Simulation summary

formula & space group & case & functional & remark & result & measured \\
\hline
Al4 Ga3 P7 & R3 & neutral gallium vacancy (V$_{\mathrm{Ga}}$), pure-element reservoirs, 28-atom supercell & MACE-MPA-0 (machine-learned potential) & - & defect formation energy 2.9 eV & - \\
Cu3PS4 & I-42m & As substituting for P, 1 in 4 & MVS & - & onset of strong absorption (10 per μm) 2.013 eV; reflectance at 589 nm 31.74 %; refractive index at 589 nm 3.436; extinction coefficient at 589 nm 0.676; refractive index at 193 nm 2.204; extinction coefficient at 193 nm 1.475 & - \\
Ag4 I8 K2 Li1 Na1 & P222 & - & HSE06 & doubtful: it includes the strain energy of another functional's geometry & energy of mixing from KLiAg2I4 and KNaAg2I4 in the I222 structure 4.425 meV/atom & - \\
Hf2S3Se & P21/m & sheet, 3 layers & r²SCAN+D3(BJ) & - & electron affinity 5.1 eV & - \\
Al1 B1 Hg1 O6 Sn1 & R3 & - & SCAN+rVV10 & - & mean electron mass 0.33 m_e & - \\
Hg1 Mg2 Se5 Zn2 & I$\bar{4}$m2 & selenium-site phosphorus (P$_{\mathrm{Se}}$) (next to 4 Mg), substituted fraction x = 1/25 & PBE0 & - & net spin moment of the cell 1 μB; largest spin moment on one atom 0.280 μB & - \\
stannite-type Cu$_{2}$CdSnTe$_{4}$ & - & copper-site silver (Ag$_{\mathrm{Cu}}$), substituted fraction x = 1/8 & revPBE0 & - & calculated gap between filled and empty levels 1.256 eV & - \\
gamma-Nb$_{4}$N$_{3}$ & I4/mmm & niobium-site cobalt (Co$_{\mathrm{Nb}}$) (4-fold site), doped with 12.5% cobalt & PBEsol+SOC & - & density of states within about 0.4 eV of the Fermi level 0.490 states/eV per atom; net spin moment of the cell 1.529 μB; largest spin moment on one atom 1.335 μB; largest orbital moment on one atom, in size 0.071 μB & - \\
Ag1 Au2 Cu2 Ni4 & Cm & - & MACE-MPA-0 (machine-learned potential) & - & volume 14 Å³/atom & - \\
Mo1 Pt5 V4 & P4/mmm & (110) slab, slab thickness = 7.6 Å & HSE06 & - & work function 4.8 eV & - \\
Ga2 S1 Si1 & I$\bar{4}$2d & (110) slab, slab thickness = 7.8 Å & HSE06 & - & calculated band gap 1.8 eV & - \\
Co7 Ge3 Ni1 Si1 & Pm & - & TM & - & density of states within about 0.4 eV of the Fermi level 0.818 states/eV per atom; spin polarisation near the Fermi level -20.04 %; largest spin moment on one atom 0.878 μB & - \\
P2 Y1 Zr1 & R$\bar{3}$m & (10$\bar{1}$0) slab, slab thickness = 7.7 Å & PET-OMat-S (machine-learned potential) & - & surface energy 1.7 J/m2 & - \\
PtAu & Cmmm & (100) surface, 6.9 Å film & vdW-DF3-opt1 & - & density of states within about 0.2 eV of the Fermi level 0.886 states/eV per atom & - \\
RuPt5 & P4/mmm & (101) surface, 8.0 Å film & HSE06 & doubtful: it includes the strain energy of another functional's geometry & surface energy 2.2 J/m2 & - \\
F5 Pd2 Rb1 & Imma & neutral palladium vacancy (V$_{\mathrm{Pd}}$) (4-fold site), pure-element reservoirs, 32-atom supercell & N12 & doubtful: it includes the strain energy of another functional's geometry & defect formation energy 0.1 eV & - \\
γ-InSe & R3m & Ir substituting for Se (site 1 of 2), 12.5% Ir & r²SCAN+D3(BJ) & - & calculated gap between filled and empty levels 0.000 eV & - \\
Pd1 Tl2 & I4/mcm & palladium-site platinum (Pt$_{\mathrm{Pd}}$), substituted fraction x = 1/8 & HSE06 & - & substitution energy 0.3 eV & - \\
Mn1 Sc2 Si2 Ti1 & P$\bar{4}$m2 & - & MS0 & doubtful & net moment 0.2 μB/atom & - \\
Hf5 S5 Se3 Te2 & Cm & neutral sulfur vacancy (V$_{\mathrm{S}}$) (site 3 of 5), pure-element reservoirs, 30-atom supercell & rVV10 & - & defect formation energy 4.2 eV & - \\
Al4 Ba1 O8 Sr1 & Imm2 & neutral oxygen vacancy (V$_{\mathrm{O}}$) (site 2 of 3), supercell of 28 atoms & HSE06 & - & calculated widest gap near the Fermi level 4.057 eV; calculated gap between filled and empty levels 4.057 eV & - \\
Cs1 F6 Hg1 Li1 & P312 & neutral hydrogen interstitial defect (H$_{\mathrm{i}}$), supercell of 27 atoms & MS1 & doubtful: the cells may differ in a second way, such as a distortion that only some of them made, so their differences needn't come from the stated change & density of states within about 0.4 eV of the Fermi level 0.384 states/eV per atom & - \\
Au1 Cu5 Zn2 & Pbam & gold-site platinum (Pt$_{\mathrm{Au}}$), substituted fraction x = 1/4 & r²SCAN+rVV10 & - & substitution energy -0.8 eV & - \\
Bi1 Pt1 Sb1 & P2$_{1}$3 & - & r²SCAN+SOC & doubtful: it includes the strain energy of another functional's geometry & energy of formation -0.3 eV/atom & - \\
Fe8Pt & I4/mmm & - & PBEsol & - & density of states within about 0.4 eV of the Fermi level 0.909 states/eV per atom; spin polarisation near the Fermi level 5.50 %; largest spin moment on one atom 2.475 μB & - \\
S3 Se5 Sn2 V2 & - & atomically thin sheet & PBEsol & - & work function 5.6 eV & - \\
Nb1 P6 Ta4 W1 & Imm2 & neutral niobium-on-tantalum antisite defect (Nb$_{\mathrm{Ta}}$) (site 2 of 4), pure-element reservoirs, 36-atom supercell & rev-vdW-DF2 & doubtful: it includes the strain energy of another functional's geometry & defect formation energy -0.1 eV & - \\
Ta5W4Cu & P4/mmm & (101) surface, 12.6 Å film & WC & - & work function 3.6 eV & - \\
Nb3Ge & Cmcm & - & PET-MAD-S 1.6 (machine-learned potential) & - & shear modulus (Hill average) 38.18 GPa; Young's modulus (Hill average) 105.9 GPa; highest zone-centre vibration of the computed cell 244.5 cm⁻¹; Poisson's ratio (Hill average) 0.387; longitudinal speed of sound in a polycrystal 4.938 km/s; transverse speed of sound in a polycrystal 2.118 km/s & Nb3Ge (Pm-3n): longitudinal speed of sound 5.78 km/s (300 K), transverse speed of sound 2.9 km/s (300 K) \\
Ag1 S2 Y1 & C2 & - & r²SCAN & - & energy of formation -1.6 eV/atom & - \\
B4 Nb8 S1 Se1 Sn2 & Imm2 & - & r²SCAN & - & energy of mixing from Nb4B2SnS and Nb4B2SnSe in the P-6m2 structure 3.607 meV/atom & - \\
Cu3Sn & P63/mmc & (11-20) surface, 5.5 Å film & r²SCAN+SOC & doubtful: it includes the strain energy of another functional's geometry & surface energy 1.0 J/m2 & - \\